HSE06 run on Be2TeSe (Pna21), carriers: holes finished: HSE06 hole effective mass along the lightest direction = 0.40 m₀, HSE06 hole effective mass along the heaviest direction = 1.04 m₀, assured valence-band density of states effective mass at the HSE06 level = 0.49 m₀, valence-band Nv*K* at the HSE06 level = 0.9, assured Nv*K* for holes (HSE06) = 0.9, min[E_VB1(k) − E_VB2(k)] for the top two valence bands near the VBM (HSE06) = 0.11 eV
HSE06 run on SnCaF₆ (No. 163) finished: computed E_gap = 8.07 eV
r2SCAN run on ScB₄ (No. 127) finished: incompressibility = 183 GPa
r2SCAN run on Lu3BiS6 (Ia-3) (remark: with spin-orbit coupling) finished: formation energy ΔEcp relative to the most competing phases = 35 meV per atom
r2SCAN run on IrCaO₄ (No. 4) finished: ΔHf = -1.59 eV per atom
RPBE run on HfScCN(110) surface (No. 129), slab: large finished: RPBE-calculated hydrogen adsorption energy ΔE_H* = -0.52 eV
r2SCAN+U+rVV10 run on Co₆O₇ (No. 12) finished: ΔHf = -1.12 eV per atom
r2SCAN+rVV10 run on BeCaSi₂S₆ (No. 140) finished: net magnetization = 0.00 μB/atom
r2SCAN run on ZnNi₂Mn (No. 225) finished: incompressibility = 163 GPa
PBEsol run on TaZr₃N₄ (No. 123), neutral vacancy on the N sublattice finished: M_tot(with vacancy) − M_tot(pristine) = 0.00 μ_B
r2SCAN+rVV10 run on BiLa₄Se₃ (No. 47) finished: incompressibility = 68 GPa
r2SCAN+U+rVV10 run on Mn₄As₃O₁₁H₅ (No. 2) finished: ΔHf = -1.52 eV per atom
r2SCAN+rVV10 run on Zr₂HfSc₆N₆(101̄3) surface (No. 162) finished: workfunction = 3.58 eV
r2SCAN run on AlZn₃CuPt₉Ni₂ (No. 123) finished: net magnetization = 0.00 μB/atom
r2SCAN+U run on MoSi2O7 (Cc) finished: ΔHf = -2.59 eV per atom
r2SCAN run on Al₂GaGeSiAs₃ (No. 160) finished: computed E_gap = 1.34 eV
r2SCAN+D4 run on ZrHf₂Se₆ (No. 164) finished: average volume per atom = 26.5 Å3/atom
r2SCAN, over all directions run on PtKAsS₂ (No. 4) finished: me* = 0.91 m₀
r2SCAN run on HfVO4 (C2/m) finished: average volume per atom = 12.4 Å3/atom
r2SCAN run on La2RuRhGe2 (P-4m2) finished: incompressibility = 73 GPa
HSE06 run on PbCa₃S₄ (No. 12) finished: computed E_gap = 3.02 eV
r2SCAN run on Sn₆Cu₃Ir₈Zr₇Sc₃Li₄Sb₄ (No. 6) finished: r2SCAN electronic dielectric constant = 17.63
r2SCAN run on Al₃Ra (No. 63), non-spin-polarized finished: ΔHf = -0.15 eV per atom
r2SCAN+U run on V₁₂Ni₁₇O₄₈ (No. 12) finished: mass density = 4.77 g/cm3, formation energy ΔEcp relative to the most competing phases = 26 meV per atom, DOS at EF = 0.10 per eV per atom
r2SCAN+rVV10 run on Cs2Ba4Ag2Au21 (R-3m) finished: elongation of the equilibrium crystal habit = 1, flatness of the equilibrium crystal habit = 4.3, Wulff area ratio A_{hkl}/A_total for the dominant form = 69 %, mean surface energy of the equilibrium morphology = 0.36 J m-2, formation energy at a particle size of 5 nm = -0.284 eV per atom, Wulff crystal sphericity = 0.65
r2SCAN run on TiTaFeCoAs2 (Pmm2) finished: mass density = 9.25 g/cm3, formation energy ΔEcp relative to the most competing phases = 35 meV per atom, E_coh per atom = 5.24 eV per atom
HSE06 run on Pt₅HgBa₁₂O₁₈ (No. 2) finished: ΔHf = -2.01 eV per atom
r2SCAN run on PaLaO₄ (No. 57) finished: mass density = 7.88 g/cm3, formation energy ΔEcp relative to the most competing phases = 174 meV per atom, E_coh per atom = 7.40 eV per atom
r2SCAN run on InHgCuK₂S₄ (No. 15) finished: shear modulus G = 9 GPa, elastic modulus = 23 GPa
HSE06 run on zinc metagermanate (ZnGeO₃) (No. 127) finished: computed smallest direct gap = 3.20 eV
r2SCAN run on Ni3Zr8IrN8Se8 (R-3m) finished: average volume per atom = 15.7 Å3/atom
r2SCAN run on Ta₂HfGeC₂ (No. 194) finished: net magnetization = 0.00 μB/atom